{"formula": "Sc₆P₂S₃O", "sg": "P1̄", "case": "V_Sc× (next to 2 O, 1 P and 3 S), 36-atom cell", "xc": "HSE06", "density of states within about 0.4 eV of the Fermi level [states/eV per atom]": 0.282}
{"formula": "Hf₆MoAl intermetallic", "sg": "I4/mmm", "case": "(100) facet, 6.8 Å film", "xc": "PBEsol", "work function [eV]": 4.19}
{"formula": "Hf3Ti2VN6", "sg": "P3m1", "case": "neutral Ti vacancy (site 2 of 2), 48-atom cell", "xc": "r²SCAN+rVV10", "remark": "doubtful: the cells may differ in a second way, such as a distortion that only some of them made, so their differences needn't come from the stated change", "density of states within about 0.4 eV of the Fermi level [states/eV per atom]": 0.363}
{"formula": "Co₅Pd intermetallic", "sg": "P3̄m1", "case": "Ag_Pd, 25% Ag", "xc": "LDA", "density of states within about 0.4 eV of the Fermi level [states/eV per atom]": 1.071, "spin polarisation near the Fermi level [%]": -43.53, "net spin moment of the cell [μB]": 32.7, "largest spin moment on one atom [μB]": 1.717}
{"formula": "hafnium zirconium titanium nitride Hf₃Zr₄TiN₈", "sg": "Cm", "case": "Nᵢ×, 48-atom cell", "xc": "PBEsol", "density of states within about 0.4 eV of the Fermi level [states/eV per atom]": 0.312}
{"formula": "In3P2As", "sg": "Pmm2", "xc": "r²SCAN+D4", "remark": "doubtful: it includes the strain energy of another functional's geometry", "formation energy [eV per atom]": -0.36}
{"formula": "MgZnS2", "sg": "Pnma", "case": "(010) surface, 7.3 Å film", "xc": "r2SCAN", "remark": "doubtful: the cells may differ in a second way, such as a distortion that only some of them made, so their differences needn't come from the stated change", "surface energy [J/m²]": 0.46}
{"formula": "cesium potassium rhodium fluoride Cs₂KRhF₆", "sg": "Fm3̄m", "case": "Ba_K, 1 in 4", "xc": "r2SCAN", "lattice constant a [Å]": 9.130, "mean distance from the doped site to its 6 nearest neighbours [Å]": 2.494, "change in volume per atom [%]": 2.300}
{"formula": "Ba2SrTi3O9", "sg": "Cmm2", "case": "neutral O vacancy (site 4 of 4), 30-atom cell", "xc": "TASK", "net spin moment of the cell [μB]": 2, "largest spin moment on one atom [μB]": 0.344}
{"formula": "hcp Co", "case": "Ge_Co, 1 in 36", "xc": "r2SCAN", "density of states within about 0.4 eV of the Fermi level [states/eV per atom]": 0.832, "spin polarisation near the Fermi level [%]": -66.49, "largest spin moment on one atom [μB]": 1.855}
{"formula": "BaAg2SnS2Se2", "sg": "C2", "case": "(100) surface, 4.1 Å film", "xc": "r²SCAN+SOC", "ionization potential [eV]": 5.80}
{"formula": "Ba₂SeH₂", "sg": "P3̄m1", "xc": "GLLB-SC", "calculated smallest direct gap [eV]": 4.841}
{"formula": "HfPtPd2", "sg": "Cmcm", "case": "(001) surface, 6.9 Å film", "xc": "HSE12s", "work function [eV]": 5.01}
{"formula": "CaMnAsH (100) surface", "sg": "P4/nmm", "case": "7.6 Å film", "xc": "HSE06", "remark": "doubtful: it includes the strain energy of another functional's geometry", "surface energy [J/m²]": 0.93}
{"formula": "indium bismuth oxide In₂BiO₅", "sg": "C2/c", "case": "(100) facet, 10.3 Å film", "xc": "PBEsol+D3(BJ)", "remark": "doubtful: the cells may differ in a second way, such as a distortion that only some of them made, so their differences needn't come from the stated change", "calculated band gap [eV]": 0.00}
{"formula": "Ru2Co3Ni2", "sg": "R3m", "case": "(11-20) surface, 5.1 Å film", "xc": "r2SCAN", "work function [eV]": 4.37}
{"formula": "Th₂S₂SeH₂", "case": "Bi_Se in a sheet, 1 in 4", "xc": "optB86b-vdW", "work function [eV]": 6.63}
{"formula": "HfSi2", "sg": "C2/c", "case": "Pd substituting for Si (next to 4 Hf and 4 Si), 1 in 20", "xc": "optB88-vdW", "density of states within about 0.4 eV of the Fermi level [states/eV per atom]": 0.258}
{"formula": "ZrIr₂Zn intermetallic", "sg": "Fm3̄m", "case": "V_Ir×, 32-atom cell, from the pure elements", "xc": "r²SCAN+SOC", "formation energy [eV]": 1.33}
{"formula": "titanium osmium ruthenium silicide Ti₂OsRu₃Si₂", "sg": "Pn3̄m", "xc": "optB86b-vdW", "remark": "doubtful: it includes the strain energy of another functional's geometry", "formation energy [eV per atom]": -0.81}
{"formula": "Rb₂Al₂Se₃S", "sg": "P1", "xc": "HSE12s", "onset of strong absorption (10 per μm) [eV]": 4.819, "reflectance at 589 nm [%]": 11.52, "refractive index at 589 nm": 2.028, "extinction coefficient at 589 nm": 0.000, "refractive index at 193 nm": 2.674, "extinction coefficient at 193 nm": 1.202}
{"formula": "Hf₂TaSe₃Te₃", "sg": "P1", "xc": "r2SCAN", "density of states within about 0.4 eV of the Fermi level [states/eV per atom]": 0.371}
{"formula": "fluorite-type PtIn₂", "case": "Ta_In, 3.12% Ta", "xc": "r2SCAN", "remark": "doubtful: the k-mesh, or the interpolation on it, may be too coarse", "density of states within about 0.4 eV of the Fermi level [states/eV per atom]": 0.357}
{"formula": "magnesium cadmium selenide Mg₂CdSe₃", "sg": "Cc", "xc": "HSE06", "volume [Å³ per atom]": 27.1}
{"formula": "Y2HfO5", "sg": "Cmcm", "case": "(001) surface, 10.8 Å film", "xc": "PBEsol", "surface energy [J/m²]": 1.38}
{"formula": "ZrCuAl intermetallic", "sg": "P6̄m2", "case": "V_Zr× (site 2 of 2), 36-atom cell, from the pure elements", "xc": "PET-MAD-S 1.6 (machine-learned potential)", "formation energy [eV]": 2.94}
{"formula": "Fe₂CrCSn", "sg": "P4/mmm", "case": "Mn_Cr, 16.7% Mn", "xc": "PBEsol+DMFT", "largest lasting moment of a d shell in the paramagnet [μB]": 1.241, "largest instantaneous moment of a d shell [μB]": 2.252}
{"formula": "Ti2Ir2Co2ZnIn", "sg": "P-4m2", "xc": "PBEsol", "density of states within about 0.4 eV of the Fermi level [states/eV per atom]": 0.498, "spin polarisation near the Fermi level [%]": 33.60, "largest spin moment on one atom [μB]": 0.610}
{"formula": "Cd₂Zn₂S₃Se (112̄0) surface", "sg": "R3m", "case": "10.0 Å film", "xc": "r²SCAN+D4", "electron affinity [eV]": 3.95}
{"formula": "Ba₃SrPt₃ intermetallic", "sg": "R3̄", "case": "(112̄0) facet, 9.3 Å film", "xc": "HSE06", "density of states within about 0.2 eV of the Fermi level [states/eV per atom]": 0.426}
{"formula": "Y₄GeBiSe₂", "sg": "P2/m", "case": "Seᵢ×, 32-atom cell", "xc": "HSE06", "density of states within about 0.4 eV of the Fermi level [states/eV per atom]": 0.233}
{"formula": "Y₈CoIr₃Pd₂ intermetallic", "sg": "Pm", "xc": "PET-OMat-S (machine-learned potential)", "formation energy [eV per atom]": -0.70}